Calculated properties

Crystal & Case & Method & Remark & Result \\
\hline
low-density amorphous InGaZnO4 (4.75 g/cm³) & Ga atom (neighbours O at 1.81, 1.82 and 1.83 Å; nearest metal In at 3.14 Å; 1.89 Å from the defect) at an O vacancy (charge +1; the missing O was bonded to 2 In and 1 Ga; nearest metals Ga at 1.9 Å, In at 2.0 Å, In at 2.5 Å, Ga at 3.3 Å and In at 3.7 Å) & DFT (r2SCAN) & not checked against measurements; a learned potential made the glass; this method's Ga and In couplings were 30 to 70% too small in two measured radicals; the isotropic part lacks core polarization; this form is never the stable one in HSE06 & ⁶⁹Ga isotropic HFC constant 497 MHz; ⁶⁹Ga principal HFCC (smallest in magnitude) 456 MHz; ⁶⁹Ga hyperfine principal value (intermediate in magnitude) 457 MHz; gallium-69 principal hyperfine parameter A of largest magnitude 577 MHz \\
amorphous 1:3:6 indium-gallium-zinc oxide & Ga atom (neighbours O at 1.82, 1.82, 1.86 and 1.90 Å; nearest metal Zn at 2.93 Å; 6.77 Å from the defect) at an O vacancy holding one H (charge 0; as H on metal; the missing O was bonded to 2 In, 1 Ga and 1 Zn; nearest metals In at 1.9 Å, Zn at 2.0 Å, Ga at 2.6 Å, In at 2.6 Å and Zn at 3.0 Å) & LAK on r2SCAN geometries & not checked against measurements; a learned potential made the glass; the isotropic part lacks core polarization; this form is never the stable one in HSE06 & ⁶⁹Ga isotropic HFC constant 36.8 MHz; ⁶⁹Ga principal HFCC (smallest in magnitude) 35.6 MHz; ⁶⁹Ga hyperfine principal value (intermediate in magnitude) 35.6 MHz; gallium-69 principal hyperfine parameter A of largest magnitude 39.2 MHz \\
amorphous Ga-Zn oxide (Ga:Zn = 1:1) & Ga atom (neighbours O at 1.83, 1.88, 1.94 and 2.08 Å; nearest metal Ga at 2.72 Å; 1.84 Å from the defect) at an O vacancy (charge +1; the missing O was bonded to 2 Ga and 1 Zn; nearest metals Ga at 1.6 Å, Ga at 1.8 Å, Zn at 2.5 Å, Ga at 3.0 Å and Zn at 3.3 Å) & LAK on r2SCAN geometries & not checked against measurements; a learned potential made the glass; the isotropic part lacks core polarization; this form is never the stable one in HSE06 & ⁶⁹Ga isotropic HFC constant 362 MHz; ⁶⁹Ga principal HFCC (smallest in magnitude) 321 MHz; ⁶⁹Ga hyperfine principal value (intermediate in magnitude) 326 MHz; gallium-69 principal hyperfine parameter A of largest magnitude 439 MHz \\
amorphous gallium zinc oxide with an atomic Ga:Zn ratio of 2:1 & Ga atom (neighbours O at 1.83, 1.83, 1.84 and 1.88 Å; nearest metal Zn at 2.84 Å; 1.45 Å from the defect) at an O vacancy (charge +1; the missing O was bonded to 3 Ga; nearest metals Ga at 1.5 Å, Ga at 2.2 Å, Ga at 2.6 Å, Zn at 3.3 Å and Ga at 3.3 Å) & DFT (r2SCAN) & not checked against measurements; a learned potential made the glass; this method's Ga and In couplings were 30 to 70% too small in two measured radicals; the isotropic part lacks core polarization; this form is never the stable one in HSE06 & ⁶⁹Ga isotropic HFC constant 49.3 MHz; ⁶⁹Ga principal HFCC (smallest in magnitude) 44.9 MHz; ⁶⁹Ga hyperfine principal value (intermediate in magnitude) 45.6 MHz; gallium-69 principal hyperfine parameter A of largest magnitude 57.4 MHz \\
amorphous-phase Ga2O3 & Ga atom (neighbours O at 1.81, 1.87, 1.97 and 2.17 Å; nearest metal Ga at 2.98 Å; 1.86 Å from the defect) at an O vacancy (charge +1; the missing O was bonded to 3 Ga; nearest metals Ga at 1.7 Å, Ga at 1.9 Å, Ga at 2.5 Å, Ga at 3.0 Å and Ga at 3.5 Å) & HSE06 on r2SCAN geometries & not checked against measurements; a learned potential made the glass; this method's Ga and In couplings were 30 to 70% too small in two measured radicals; the isotropic part lacks core polarization; this form is never the stable one in HSE06 & ⁶⁹Ga isotropic HFC constant 627 MHz; ⁶⁹Ga principal HFCC (smallest in magnitude) 582 MHz; ⁶⁹Ga hyperfine principal value (intermediate in magnitude) 586 MHz; gallium-69 principal hyperfine parameter A of largest magnitude 713 MHz \\
amorphous gallium zinc oxide with an atomic Ga:Zn ratio of 5:1 & Ga atom (neighbours O at 1.85, 1.85, 1.86, 1.89 and 2.29 Å; nearest metal Ga at 3.00 Å; 3.01 Å from the defect) at interstitial H (charge 0; as H on metal; nearest metals Ga at 2.0 Å, Ga at 2.4 Å, Ga at 2.9 Å, Ga at 3.0 Å and Ga at 3.0 Å) & HSE06 on r2SCAN geometries & a learned potential made the glass; this method's Ga and In couplings were 30 to 70% too small in two measured radicals; the isotropic part lacks core polarization; this form is never the stable one in HSE06 & ⁶⁹Ga isotropic HFC constant -14.6 MHz; ⁶⁹Ga principal HFCC (smallest in magnitude) -13.7 MHz; ⁶⁹Ga hyperfine principal value (intermediate in magnitude) -14.6 MHz; gallium-69 principal hyperfine parameter A of largest magnitude -15.5 MHz \\
amorphous In-Ga oxide (In:Ga = 1:5) & metal with the most spin at interstitial H (charge 0; with a neutral H atom or a hole on O) & HSE06 on r2SCAN geometries & not checked against measurements; a learned potential made the glass; this method's Ga and In couplings were 30 to 70% too small in two measured radicals; the isotropic part lacks core polarization; such forms are almost never the stable ones; most sites aren't minima in HSE06 & isotropic ⁶⁹Ga hyperfine coupling (mean over 5 sites where that is Ga) -84.0 MHz; isotropic ⁶⁹Ga hyperfine coupling (lowest of 5 sites where that is Ga) -123 MHz; isotropic ⁶⁹Ga hyperfine coupling (highest of 5 sites where that is Ga) 14.0 MHz; scatter (1σ) of the isotropic ⁶⁹Ga hyperfine coupling (over 5 sites where that is Ga) 57.0 MHz \\
amorphous 1:3:2 indium-gallium-zinc oxide & Ga atom (neighbours O at 1.83, 1.85 and 1.90 Å; nearest metal Ga at 3.10 Å; 1.89 Å from the defect) with the most spin in its sphere at an O vacancy (charge +1; the missing O was bonded to 3 Ga; nearest metals Ga at 1.9 Å, Ga at 1.9 Å, Ga at 2.1 Å, Ga at 3.5 Å and Ga at 3.6 Å) & DFT (r2SCAN) & not checked against measurements; a learned potential made the glass; this method's Ga and In couplings were 30 to 70% too small in two measured radicals; the isotropic part lacks core polarization; this form is never the stable one in HSE06 & ⁶⁹Ga isotropic HFC constant 2938 MHz; ⁶⁹Ga principal HFCC (smallest in magnitude) 2861 MHz; ⁶⁹Ga hyperfine principal value (intermediate in magnitude) 2862 MHz; gallium-69 principal hyperfine parameter A of largest magnitude 3091 MHz \\